Simulation summary

With r2SCAN+rVV10, we obtain for K₂NaRhBr₆ (#14) an enthalpy of formation of -1.35 eV atom⁻¹. With r2SCAN+rVV10, we obtain for C₄H₆CdO₆ (#2) an effective mass of electrons in the layer plane of 15 m_e, a DOS effective mass md* of the conduction band of 9.5 m_e, a conduction band effective density of states Nc at room temperature of 7.3e+20 per cm³, an energy difference between the first and second conduction bands of 0.64 eV, an effective mass of a hole (m*h) of 8.1 m_e and a mh* (∥ layers) of 6.4 m_e. Calculations on Rb₃MoN₃ (#63) with r2SCAN shifted to the HSE06 gap yield a refractive index along the a axis at 589 nm of 2.41, a nb(589 nm) of 2.33 and a refractive index along the c axis at 589 nm of 2.93. With r2SCAN+U shifted to the HSE06 gap, we obtain for Zn₃Mn₆O₁₆ (#4) a refractive index approximately perpendicular to (001) at a wavelength of 589 nm of 1.29, a nb(589 nm) of 1.32 and a refractive index at 589 nm for light polarized at 4° to a of 1.75. Calculations on Y₅Sc₄ (#193) with r2SCAN yield a Fermi-level density of states of 1.02 per eV per atom. With r2SCAN + spin-orbit coupling, we obtain for RbSnS₃ (#2) an electronic band gap at the r2SCAN+SOC level of 1.83 eV. Calculations on Mn2GaC (R3m) with r2SCAN yield a R(450 nm) of 47 %, a R(550 nm) of 54 %, a R(633 nm) of 55 % and a R(650 nm) of 55 %. Calculations on Cs2Ag2PaSe4 (C2/m) with HSE06 yield a calculated smallest valence-to-conduction band separation at the same k-point of 2.01 eV. With r2SCAN, we obtain for Mn6Ga2N (P4/mmm) a 2p-projected electron count per N site in the occupied bands of 4.4 and a nitrogen 2p band centre (filled states only, Fermi level at zero) of -6.15 eV. With r2SCAN+rVV10 shifted to the HSE06 gap, we obtain for Hg2SIBr (C2/m) a long-wavelength limit of the optical refractive index n∞ of 2.39, an electronic contribution to the dielectric constant of 5.70, an index of refraction at 589 nm of 2.63, a long-wavelength refractive-index anisotropy of 0.268, a birefringence (λ = 589 nm) of 0.306 and an absorption threshold for vertical transitions at α = 1 μm⁻¹ of 2.27 eV. Calculations on Ba₂ScTaS₆ (#14) with r2SCAN yield a conduction-band effective mass at 3° from the normal to the (001) plane of 0.30 m_e, an electron effective mass along [010] of 0.48 m_e and an effective mass of electrons at an angle of 3° to the crystallographic a axis of 0.50 m_e. With r2SCAN, we obtain for half-Heusler ZrCoSb (F-43m) an energy above hull (E_hull) of 0.0 meV per atom, a cohesion energy of 5.09 eV atom⁻¹, a ρ of 8.10 g/cm³ and a SOC-corrected formation energy of -0.763 eV atom⁻¹.